monoclinic GaTe in C2/m, No. 12, (20-1) facet | r2SCAN+D4 | surface energy γ: 0.11 J/m^2
TiTaB3 in Cmcm, (150) surface | PBEsol | surface energy γ: 3.76 J/m^2
Ni7Si in P4/mmm, (001) surface | r2SCAN | surface energy γ: 2.45 J/m^2
LiSr2SbTe in P63/mmc, No. 194, (10-11) facet | r2SCAN+rVV10 (remark: may be polar) | surface energy γ: 0.80 J/m^2
Ca27SiC26Se9 in P3m1, No. 156, (20-21) facet | r2SCAN (remark: may be polar) | surface energy γ: 0.85 J/m^2
Na2W3S4 in R-3, No. 148, (11-20) facet | r2SCAN | surface energy γ: 0.90 J/m^2
CuSe2O7 in C2/c, No. 15, (110) facet | r2SCAN+U+rVV10 | surface energy γ: 0.23 J/m^2
WSiP3 in P-3m1, No. 164, (0001) facet | r2SCAN | surface energy γ: 0.03 J/m^2